First-principles data

According to DFT-r2SCAN, Ni2Ga2Si (space group P-3m1) has a volumetric mass density of 7.27 g/cm3, a formation energy with respect to competing phases of 22 meV atom⁻¹, a cohesive energy E_c of 4.33 eV per atom and a density of states at the Fermi level of 0.24 per eV per atom.
At the DFT-r2SCAN level, orthorhombic GeLuRu (space group No. 62) shows a volumetric mass density of 10.80 g/cm3, a formation energy with respect to competing phases of 29 meV atom⁻¹, a cohesive energy E_c of 5.58 eV per atom and a density of states at the Fermi level of 0.77 per eV per atom.
At the DFT-r2SCAN level, orthorhombic BClN2Sr2 (space group No. 62) shows a volumetric mass density of 3.46 g/cm3, a formation energy with respect to competing phases of -33 meV atom⁻¹ and a cohesive energy E_c of 5.15 eV per atom. Measurements on BClN2Sr2 (orthorhombic) find a density of 3.501 g/cm³ (X-ray density).
At the r2SCAN+D4 level, rhombohedral SbSiTe3 (space group No. 148) shows a volumetric mass density of 5.40 g/cm3 and a formation energy with respect to competing phases of -24 meV atom⁻¹.
According to DFT-r2SCAN, cubic Cr2Se4Zn (space group No. 227) has a volumetric mass density of 5.51 g/cm3, a formation energy with respect to competing phases of -30 meV atom⁻¹ and a cohesive energy E_c of 3.52 eV per atom. Experimentally, Cr2Se4Zn (Fd-3m) has a density of 5.55 g/cm³ (spinel, X-ray).
According to DFT-r2SCAN, tetragonal O4RuTa (space group No. 109) has a volumetric mass density of 8.54 g/cm3, a formation energy with respect to competing phases of 33 meV atom⁻¹, a cohesive energy E_c of 6.49 eV per atom and a density of states at the Fermi level of 0.08 per eV per atom.
At the r2SCAN+rVV10 level, rhombohedral InSbTeZn (space group No. 160) shows a volumetric mass density of 5.64 g/cm3, a formation energy with respect to competing phases of 43 meV atom⁻¹ and a cohesive energy E_c of 2.73 eV per atom.
According to DFT-r2SCAN, orthorhombic CrRh5 (space group No. 65) has a volumetric mass density of 11.52 g/cm3, a formation energy with respect to competing phases of 1 meV atom⁻¹, a cohesive energy E_c of 5.22 eV per atom and a density of states at the Fermi level of 0.97 per eV per atom.
At the revTPSS level, YNi6Zn6 (space group Immm) shows a volumetric mass density of 8.25 g/cm3 and a density of states at the Fermi level of 0.52 per eV per atom.
According to DFT-r2SCAN, trigonal Al2CaGe2 (space group No. 164) has a volumetric mass density of 3.69 g/cm3, a cohesive energy E_c of 3.89 eV per atom and a density of states at the Fermi level of 0.054 per eV per atom.
According to DFT-r2SCAN, C40 VSi2 (space group P6422) has a volumetric mass density of 4.75 g/cm3, a formation energy with respect to competing phases of -109 meV atom⁻¹, a cohesive energy E_c of 5.12 eV per atom and a density of states at the Fermi level of 0.52 per eV per atom. In the lab, VSi2 (P6422) shows a density of 4.7 g/cm³ (hexagonal).
According to DFT-r2SCAN, Zr3GeO8 (space group I-42m) has a volumetric mass density of 5.96 g/cm3, a formation energy with respect to competing phases of 2 meV atom⁻¹ and a cohesive energy E_c of 6.89 eV per atom.
According to r2SCAN+D4, triclinic C13H9N5Cl2 (space group No. 2) has a volumetric mass density of 1.60 g/cm3 and a formation energy with respect to competing phases of 359 meV atom⁻¹.
At the DFT-r2SCAN level, Li7Ti5O12 (space group C2/m) shows a volumetric mass density of 3.71 g/cm3, a formation energy with respect to competing phases of 12 meV atom⁻¹, a cohesive energy E_c of 5.72 eV per atom and a density of states at the Fermi level of 0.13 per eV per atom.
According to DFT-r2SCAN, orthorhombic CoP has a volumetric mass density of 6.61 g/cm3, a formation energy with respect to competing phases of -18 meV atom⁻¹, a cohesive energy E_c of 4.55 eV per atom and a density of states at the Fermi level of 0.31 per eV per atom. Measurements on CoP (Pnma) find a density of 6.402 g/cm³ (x-ray).
According to DFT-r2SCAN, rhombohedral InNaO2 (space group No. 166) has a volumetric mass density of 5.70 g/cm3 and a cohesive energy E_c of 4.17 eV per atom.